{"compound": "Co4PdAl5", "space_group": "P4/mmm", "system": "(101) surface, 8.3 Å film", "method": "r²SCAN+rVV10", "electronic density of states near the Fermi level (within about 0.2 eV) [states/eV per atom]": 0.358, "spin polarization ratio near the Fermi energy [%]": 20.65, "largest on-site spin moment [Bohr magnetons]": 1.771}
{"compound": "AlInAg2Sc4", "space_group": "R-3m, No. 166", "method": "r2SCAN", "electronic density of states near the Fermi level (within about 0.2 eV) [states/eV per atom]": 0.669}
{"compound": "Bi2YLa", "space_group": "R-3m, No. 166", "system": "(11-20) facet, 11.3 Å film", "method": "TM", "electronic density of states near the Fermi level (within about 0.2 eV) [states/eV per atom]": 0.389}
{"compound": "Pt2V3Nb3", "space_group": "R32, No. 155", "method": "r2SCAN", "electronic density of states near the Fermi level (within about 0.2 eV) [states/eV per atom]": 1.402}
{"compound": "Si2CGe", "space_group": "Fmm2, No. 42", "method": "r²SCAN+D3(BJ)", "electronic density of states near the Fermi level (within about 0.2 eV) [states/eV per atom]": 0.036}
{"compound": "Hf2TiRh3", "space_group": "P4/mmm", "system": "(101) surface, 8.8 Å film", "method": "HSE06", "electronic density of states near the Fermi level (within about 0.2 eV) [states/eV per atom]": 0.598}
{"compound": "Sc2Pt4AlGe", "space_group": "Amm2", "method": "r2SCAN", "electronic density of states near the Fermi level (within about 0.2 eV) [states/eV per atom]": 0.264}
{"compound": "ZnMg3Ca", "space_group": "P21/m, No. 11", "system": "(010) facet, 4.3 Å film", "method": "r²SCAN+D3(BJ)", "remark": "doubtful", "electronic density of states near the Fermi level (within about 0.2 eV) [states/eV per atom]": 0.690}
{"compound": "IrSc6As2", "space_group": "P-62m, No. 189", "method": "PBEsol", "electronic density of states near the Fermi level (within about 0.2 eV) [states/eV per atom]": 1.256, "G_VRH [GPa]": 45.03, "E_Hill [GPa]": 116.5, "C11 [GPa]": 146.4, "C12 [GPa]": 78.37, "C13 [GPa]": 67.25}
{"compound": "RuO2", "space_group": "P42/mnm", "method": "PBEsol", "electronic density of states near the Fermi level (within about 0.2 eV) [states/eV per atom]": 0.588}
{"compound": "Al4ScY3", "space_group": "P4/mmm, No. 123", "system": "(110) facet, 4.9 Å film", "method": "HSE06", "electronic density of states near the Fermi level (within about 0.2 eV) [states/eV per atom]": 0.562}
{"compound": "AlIn2Sb3", "space_group": "Pmmn, No. 59", "system": "(010) facet, 11.7 Å film", "method": "WC", "remark": "doubtful", "electronic density of states near the Fermi level (within about 0.2 eV) [states/eV per atom]": 0.331}
{"compound": "GeSiC", "space_group": "Cm", "system": "(010) surface, 5.0 Å film", "method": "r2SCAN", "electronic density of states near the Fermi level (within about 0.2 eV) [states/eV per atom]": 0.349}
{"compound": "ZnCa", "space_group": "R-3m, No. 166", "system": "(11-20) facet, 4.3 Å film", "method": "PBEsol", "electronic density of states near the Fermi level (within about 0.2 eV) [states/eV per atom]": 1.125}
{"compound": "NiRh3", "space_group": "Pmmm, No. 47", "system": "(110) facet, 6.5 Å film", "method": "LDA", "electronic density of states near the Fermi level (within about 0.2 eV) [states/eV per atom]": 1.922}
{"compound": "BiAu2Mg", "space_group": "P4/mmm, No. 123", "method": "PBEsol", "electronic density of states near the Fermi level (within about 0.2 eV) [states/eV per atom]": 0.313, "mean carrier speed at the Fermi energy [10⁵ m/s]": 9.220}